Calculated properties

An O atom (bonded to 1 In and 2 Ga; 3.41 Å from the defect) at an O vacancy holding one H (charge +1; as H on metal; the missing O was bonded to 2 In, 1 Ga and 1 Zn; nearest metals Ga at 1.7 Å, In at 2.1 Å, In at 2.6 Å, Zn at 2.6 Å and Ga at 3.7 Å) in amorphous In-Ga-Zn oxide (In:Ga:Zn = 1:3:2) was studied in HSE06 on r2SCAN geometries (remark: such values missed their lab check; a learned potential made the glass), where its quadrupole coupling C_Q of ¹⁷O equals 5.31 MHz.
Within r2SCAN ΔSCF, an O atom (neighbours In at 2.05 Å (which has 5 O), In at 2.09 Å (5 O), In at 2.18 Å (6 O); 2.54 Å from the defect) at an O vacancy (charge 0; the missing O was bonded to 4 In; nearest metals In at 1.9 Å, In at 2.1 Å, In at 2.2 Å, In at 2.4 Å and Zn at 3.5 Å) in a-InZnO (In:Zn = 1:1) (remark: not checked against measurements; a learned potential made the glass; it may ionize in a larger cell) is found to have a core-level O 1s binding-energy shift (relative to its element's mean in the defect-free film) of -0.11 eV.
Within RPBE on rescaled r2SCAN geometries, a free-standing (110) nanofilm (thickness 0.76 nm) of Cu (copper) in Fm-3m (6 atomic planes, ordered array of 5.5 N adatoms per nm² on the upper surface) is found to have a density of states at the Fermi level (per atom of the conductor) of 0.241 states/(eV atom).
Co on Ga's site in InGaZnO4 in P2/m (Ga and Zn ordered in rows, charge +1, spin 3/2, about Cs symmetry, nucleus: Ga with 5 O at 1.86 to 2.14 Å, 3.32 Å from the atom with the most spin, mean of 2 alike) was studied in r2SCAN on HSE06 geometries (remark: the ground state is unsure), where its net spin on the atom (in its Voronoi cell) equals 0.005 electrons.
gaseous InH(NMe3) (name: hydrido(trimethylamine)indium) was studied in ωB97X-D3(BJ), where its Hirshfeld charge on the In atom equals 0.06 e, its Hirshfeld charge on the lone H on the central In equals -0.24 e and its Hirshfeld charge on the trimethylamine ligand equals 0.18 e.
Within scalar-relativistic r2SCAN, an isolated pair of neutral Mn and Tl atoms (lowest electronic state found, head-on collision, by centre-of-mass energy) (remark: not checked against measurements) is found to have a distance of closest approach (at 300 eV) of 0.887 Å, a distance of closest approach (at 1000 eV) of 0.656 Å and a distance of closest approach (at 3000 eV) of 0.475 Å.
Within RPBE//rev-vdW-DF2, the reaction RhH(PF3)4(g) + SiH4(g) → RhSi(s) + 4 PF3(g) + 5/2 H2(g) (remark: this method missed its lab check, putting depositions too far uphill) is found to have an electronic reaction energy of -0.04 eV, a reaction free energy with each gas at 1 bar (200 °C) of -3.37 eV, a reaction free energy with each gas at 1 bar (300 °C) of -3.99 eV and a reaction free energy with each gas at 1 bar (400 °C) of -4.61 eV.
Within transition-state theory on rev-vdW-DF2//r2SCAN+rVV10, the reaction Ru(EtCp)2 → C14H17Ru* + H* (by C-H scission; Ru(EtCp)2 = bis(ethylcyclopentadienyl)ruthenium) at a full inhibitor layer of hexafluoroacetylacetone (enol) (bound by Hhfac → C5HO2F6* + ½ H2; 2.5 per nm²), less one molecule per cell, on bare Ru(0001) (1.57 nm² cell, gas at 10 Pa) (remark: not checked against measurements; with estimated vibrations) is found to have a log10 of the rate constant of the reaction from the adsorbed state in s⁻¹ (250 °C) of 12.8, a log10 of the reverse rate constant in s⁻¹ (250 °C) of 10.1 and a log10 of the reaction probability per collision (250 °C) of 0.0.
Within r2SCAN with HSE06 band edges, Cu on Ba's site in rhombohedral BaTiO3 in R3m (remark: such peaks were too low in GaN; this method missed its lab check on levels) is found to have an emission peak if radiative (electron capture at charge +1) of 1.42 eV.
Hf_Si at the (111) extrinsic stacking fault in Si (silicon) in Fd-3m (charge state 0, relative to its bulk site) was studied in HSE06 on r2SCAN geometries (VASP) (remark: not checked against measurements; a lower structure may be missing), where its site energy (1.2 Å from the fault's middle, in cubic stacking) equals -0.345 eV and its site energy (2.0 Å from the fault's middle, in hexagonal stacking) equals -0.035 eV.
Within LDA, wurtzite GaN doped with 33.3% Sc on the cation sites ((0001) film, ε_xx = ε_yy = +3%, single SQS cell (Ga32Sc16N48), single ferroelectric domain) (remark: not checked against measurements) is found to have an elastic constant C11 of 265 GPa, an elastic constant C12 of 127 GPa, an elastic constant C13 of 118 GPa, an elastic constant C33 of 168 GPa and an elastic constant C44 of 91 GPa.
a freestanding (111)-oriented HfO2 thin film 2 cation layers thick, cut from the ferroelectric orthorhombic Pca2_1 phase (bulk P ∥ c, 1×2 cell, 1 × (O²⁻ addition at the +P face, O²⁻ removal at the −P face) per 90 Å² cell, ±P as cut) was studied in r2SCAN+rVV10 (remark: not checked against measurements; the film left that phase as it relaxed, and what it became depends on the search), where its effective coordination number in cation layer 1 (counted from the polarization's positive face) equals 5.2 and its effective coordination number in cation layer 2 (counted from the polarization's positive face) equals 5.4.
Within ωB97M-V/C-PCM//B3LYP-D4, the aqueous cleavage of the In-As bond of In(OH)2(H2O)-AsH2 (a cluster model of InAs) by HF (3 further explicit waters, etchant at 1 mol/L, an alternative to the lowest path found, a path on which the metal first binds the new group) (remark: this method missed its lab check; the metal has fewer neighbors than in many solids, so may react far more easily than its film; the metal may hold too few waters; ωB97M-V's barriers on metals are below measured ones) is found to have a Gibbs energy barrier at 25 °C (largest rise from the reactants or any minimum reached first) of 115.7 kJ/mol.
An interstitial Si atom in greenockite (cadmium sulfide) was studied in r2SCAN+rVV10 with HSE06 band edges (remark: a further charge may be stable; a lower state may be missing; the guest may have taken a host atom's site), where its highest stable charge equals 4 e.
the gas-phase ion-pair formation e⁻ + HfCpCl → HfCp⁺ + Cl⁻ + e⁻ was studied in CCSD(T)//ωB97X-D3(BJ) (remark: not checked against measurements; a ground state's spin is unsure), where its thermochemical threshold energy at 0 K equals 7.96 eV.
wurtzite Al0.75Sc0.25N with Gd on 8.33% of the cation sites (stress-free, one quasi-random Al32Sc12Gd4N48 cell) was studied in LDA (remark: the same calculation in r2SCAN+rVV10 missed its lab check), where its electromechanical coupling kt² equals 19.9 %.
gaseous Zr(OMe)4(OH2) (name: aquatetramethoxozirconium) was studied in r2SCAN-D4//ωB97X-D3(BJ) (remark: not checked against measurements; the ion is at best metastable), where its adiabatic electron affinity (the anion is in loosely held pieces) equals -0.22 eV and its anion vertical detachment energy (the anion is in loosely held pieces) equals 1.46 eV.
Within r2SCAN+rVV10, an N atom (in C7H19HfN2O; bonded to 2 C and Hf; one of 2 alike) of the adsorbed product of the step O-Hf(NEtMe)3* + MeOH → O-Hf(NEtMe)2(OMe)* + HNEtMe (earlier: Hf(NEtMe)4 binds at O-H and loses NEtMe as HNEtMe) on α-cristobalite SiO2(101) surface with 4.9 single silanol groups per nm² (surface coverage 0.61 nm⁻²) (remark: the product may have lower forms) is found to have a shortest bond length N-C of 1.45 Å, a longest bond length N-C of 1.46 Å, a bond length N-Hf of 2.02 Å and a height above the adsorbate-free surface's top heavy atom of 2.6 Å.
Within r2SCAN+rVV10, the reaction pyridine → C5H4N* + H* (by C-H scission) on wurtzite CoO(0001) with 5.7 bridging OH per nm² (a model of cobalt's native oxide) (1.40 nm² cell) (remark: not checked against measurements; other bonds change too) is found to have a reaction energy (from the separated reactants to the adsorbed products) of -0.78 eV.
Within PBEsol, anatase-phase TiO2 doped with 1 Ti-site and 1 interstitial Be per 16-formula-unit cell (energetically preferred among sampled configurations, mechanically free, P1 structure, axes a ≤ b of the anatase parent cell) (remark: not checked against measurements; includes local shifts around the defects) is found to have a mean polar displacement of Ti along a of 0.046 Å, a mean polar displacement of Ti along b of 0.005 Å and a mean polar displacement of Ti along c of 0.019 Å.
gaseous CrO2Cl (name: chlorodioxochromium) was studied in ωB97M-V//ωB97X-D3(BJ) (remark: not checked against measurements; unsure, as CCSD(T) disagrees; the double hybrid and the other functionals disagree), where its vertical ionization energy equals 11.18 eV and its adiabatic ionization energy equals 10.81 eV.
Within harmonic transition-state theory on optB88-vdW//rev-vdW-DF2, the reaction Al(N(CH3)2)(CH3)* → Al(N(CH3)2)* + CH3* on Al-terminated γ-TiAl(110) (remark: the same calculation in rev-vdW-DF2 missed its lab check on barriers; only an estimate, as no saddle converged) is found to have a log10 of the forward rate constant in s⁻¹ (200 °C) of 2.9, a log10 of the forward rate constant in s⁻¹ (300 °C) of 4.6, a log10 of the forward rate constant in s⁻¹ (400 °C) of 5.8 and a log10 of the backward rate constant in s⁻¹ (300 °C, per site at unit coverages) of 11.7.
the gas-phase dissociative electron attachment e⁻ + CH2FI → CHFI⁻ + H was studied in CCSD(T)//ωB97X-D3(BJ) (remark: not checked against measurements), where its thermochemical threshold energy at 0 K equals 2.63 eV.
gas-phase BF2(OH) fragmenting into BF(OH) and atomic fluorine was studied in PBE0-D3(BJ)//ωB97X-D3(BJ) (remark: not checked against measurements), where its bond dissociation energy at 0 K equals 7.06 eV.
Within ωB97X-D3(BJ), gaseous YH(vinyl)2⁻ (doublet, anion of: hydridodivinylyttrium) is found to have a zero-point energy of 2.310 eV.
Within ωB97M-V//ωB97X-D3(BJ), the gas-phase ion-pair formation e⁻ + ScH2(NH2) → ScH(NH2)⁺ (rearranged) + H⁻ + e⁻ (remark: not checked against measurements; a ground state's spin is unsure) is found to have a thermochemical threshold energy at 0 K of 8.71 eV.
Slip by 1/3[-1-123] on (11-22) in InAs in P63mc (between atomic planes 1.38 Å apart) was studied in HSE06 on r2SCAN geometries (remark: not checked against measurements; the cell has little or no gap), where its unstable stacking fault energy (relaxed only along the normal) equals 1424 mJ/m².
Within RPBE, Ta in Im-3m (in tension along [100], other stresses relaxed) (remark: not checked against measurements) is found to have an engineering tensile strain at the peak stress of 16.6 %.
The H-C pair (H_i–C_Al) in alpha-alumina (charge +1, spin 1/2, about C1 symmetry, nucleus: Al with 6 O at 1.82 to 2.22 Å, 3.23 Å from the atom with the most spin) was studied in DD-PBE0 on HSE06 geometries (remark: this charge is never the stable one), where its quadrupole coupling eQVzz/h of ²⁷Al equals 5.57 MHz and its net spin on the atom (in its Voronoi cell) equals 0.006 electrons.
the gas-phase ion-pair formation e⁻ + SiH(vinyl) → Si(vinyl)⁺ + H⁻ + e⁻ was studied in PBE0-D3(BJ)//ωB97X-D3(BJ) (remark: not checked against measurements), where its thermochemical threshold energy at 0 K equals 9.31 eV.
Within LAK on r2SCAN geometries, an O atom (bonded to 3 In and 1 Ga; 3.03 Å from the defect) at interstitial H (charge -1; as H on metal; nearest metals In at 1.9 Å, In at 2.2 Å, In at 2.6 Å, In at 3.2 Å and In at 3.3 Å) in amorphous In-Ga-Zn oxide (In:Ga:Zn = 10:1:1) (remark: such values missed their lab check; a learned potential made the glass; usually not the lowest form at this charge; the sign means little, as η is near 1) is found to have a quadrupole coupling C_Q of ¹⁷O of -2.24 MHz.
Within HSE06 on r2SCAN geometries, a Ga atom (bonded to 4 O; 3.70 Å from the defect) at an O vacancy holding two H (charge +2; as one H on metal and a hydroxyl; the missing O was bonded to 1 In and 2 Ga; nearest metals Ga at 1.8 Å, In at 2.1 Å, Ga at 2.2 Å, In at 3.3 Å and Ga at 3.6 Å) in a-InGaO (In:Ga = 1:2) (remark: such values missed their lab check; a learned potential made the glass; the structure isn't a minimum in HSE06) is found to have a quadrupole coupling C_Q of ⁷¹Ga of -13.1 MHz.